We ran r²SCAN on Hf2Ti3N5 (space group C2/m) (+1% biaxial strain in the (001) plane) and found that its lattice constant a is 9.858 Å, its lattice constant b is 4.417 Å, its lattice constant c is 6.910 Å, its density is 8.967 g/cm³, its mean distance to the nearest neighbour is 2.148 Å and its shortest distance from N to its first shell of neighbours is 2.124 Å.

We ran r²SCAN on orthorhombic Sc2GaN3 (space group Immm, No. 71) and found that its theoretical band gap is 1.26 eV.

We ran GGA-PBEsol on KLiTa2O6 (space group R3) (+2% uniaxial strain along [0001]) and found that its volume is 12.5 Å³/atom.

We ran LDA on monoclinic ordered Sc0.5In0.5N (space group C2/m, No. 12) and found that its theoretical smallest direct gap is 1.181 eV.